DFT results

K₄Pd(PO₄)₂ (C2/m, monoclinic); the study of doping limits (r2SCAN, against HSE06's band edges); VBM-referenced Fermi energy at the hole-doping limit: -0.03 eV
Si₆Se (Cmcm, orthorhombic); the study of doping limits (r2SCAN+rVV10, against HSE06's band edges); VBM-referenced Fermi energy at the hole-doping limit: -1.13 eV; n-type Fermi-level limit below EC: -0.95 eV
Ta₂O₅ (tantala) (I4/mmm, tetragonal); the study of doping limits (r2SCAN, against HSE06's band edges); VBM-referenced Fermi energy at the hole-doping limit: 1.25 eV
MoAs₂Te₂ (P3m1, trigonal); the study of doping limits (r2SCAN+rVV10, against HSE06's band edges); VBM-referenced Fermi energy at the hole-doping limit: -0.62 eV; n-type Fermi-level limit below EC: 0.22 eV
SiC (silicon carbide) (R3m, rhombohedral); the study of doping limits (r2SCAN, against HSE06's band edges); VBM-referenced Fermi energy at the hole-doping limit: -0.69 eV; n-type Fermi-level limit below EC: -1.60 eV
InGaAs2 (F-43m); the study of doping limits (r2SCAN, against HSE06's band edges); VBM-referenced Fermi energy at the hole-doping limit: -0.60 eV; n-type Fermi-level limit below EC: -1.02 eV
Mg₃₀HgZnSe₃₂ (Pm-3m, cubic); the study of doping limits (r2SCAN+rVV10, against HSE06's band edges); VBM-referenced Fermi energy at the hole-doping limit: 0.18 eV; n-type Fermi-level limit below EC: 0.43 eV; lower of the two doping limits, each measured into the gap from its band edge: 0.18 eV
PmCuO₂ (R-3m, rhombohedral); the study of doping limits (r2SCAN, against HSE06's band edges); VBM-referenced Fermi energy at the hole-doping limit: 0.28 eV; n-type Fermi-level limit below EC: 1.16 eV
SnSe₂ (tin diselenide) (P4₂/nmc, tetragonal); the study of doping limits (r2SCAN+rVV10, against HSE06's band edges); VBM-referenced Fermi energy at the hole-doping limit: -0.55 eV
ThHf₂O₆ (P-31m, trigonal); the study of doping limits (r2SCAN, against HSE06's band edges); VBM-referenced Fermi energy at the hole-doping limit: 1.59 eV; n-type Fermi-level limit below EC: 0.41 eV
Ge2SiN4 (R-3); the study of doping limits (r2SCAN, against HSE06's band edges); VBM-referenced Fermi energy at the hole-doping limit: 0.28 eV; n-type Fermi-level limit below EC: 0.09 eV
La₃InSe₆ (P2₁2₁2, orthorhombic); the study of doping limits (r2SCAN, against HSE06's band edges); VBM-referenced Fermi energy at the hole-doping limit: 0.09 eV; n-type Fermi-level limit below EC: -0.18 eV
InS (indium monosulfide) (Pnnm, orthorhombic); the study of doping limits (r2SCAN, against HSE06's band edges); VBM-referenced Fermi energy at the hole-doping limit: 0.36 eV
RuAsP (P21/c); the study of doping limits (r2SCAN, against HSE06's band edges); VBM-referenced Fermi energy at the hole-doping limit: -0.37 eV; n-type Fermi-level limit below EC: -1.07 eV
Al₂SiCN₂ (Cmc2₁, orthorhombic); the study of doping limits (r2SCAN, against HSE06's band edges); VBM-referenced Fermi energy at the hole-doping limit: 0.69 eV; n-type Fermi-level limit below EC: 0.80 eV; higher of the two doping limits, each measured into the gap from its band edge: 0.80 eV
GeS (germanium monosulfide) (R-3m, rhombohedral); the study of doping limits (r2SCAN+rVV10, against HSE06's band edges); VBM-referenced Fermi energy at the hole-doping limit: -1.44 eV; n-type Fermi-level limit below EC: 0.58 eV
MgIn₄ON₄ (Cmc2₁, orthorhombic); the study of doping limits (r2SCAN+rVV10, against HSE06's band edges); VBM-referenced Fermi energy at the hole-doping limit: 0.33 eV; n-type Fermi-level limit below EC: -1.73 eV
Al3BC3 (P-3c1); the study of doping limits (r2SCAN, against HSE06's band edges); VBM-referenced Fermi energy at the hole-doping limit: 0.09 eV; n-type Fermi-level limit below EC: -0.21 eV
Pr₂TcO₅ (I4/m, tetragonal); the study of doping limits (r2SCAN, against HSE06's band edges); VBM-referenced Fermi energy at the hole-doping limit: 1.27 eV; n-type Fermi-level limit below EC: -1.19 eV
Ag₃Mg₂TaO₆ (C2/m, monoclinic); the study of doping limits (r2SCAN, against HSE06's band edges); VBM-referenced Fermi energy at the hole-doping limit: 0.17 eV; n-type Fermi-level limit below EC: 0.75 eV
Ca₄Mg₃Zn₈Os(CO₃)₁₆ (R-3, rhombohedral); the study of doping limits (r2SCAN, against HSE06's band edges); VBM-referenced Fermi energy at the hole-doping limit: -1.64 eV; n-type Fermi-level limit below EC: 3.82 eV
CsScO₂ (P6₃/mmc, hexagonal); the study of doping limits (r2SCAN, against HSE06's band edges); VBM-referenced Fermi energy at the hole-doping limit: 0.58 eV; n-type Fermi-level limit below EC: 1.85 eV
KMgP (P4/nmm); the study of doping limits (r2SCAN, against HSE06's band edges); VBM-referenced Fermi energy at the hole-doping limit: -0.28 eV; n-type Fermi-level limit below EC: 0.03 eV; higher of the two doping limits, each measured into the gap from its band edge: 0.03 eV
Cs₂LiSbCl₆ (Fm-3m, cubic); the study of doping limits (r2SCAN+rVV10, against HSE06's band edges); VBM-referenced Fermi energy at the hole-doping limit: 0.22 eV; n-type Fermi-level limit below EC: 2.18 eV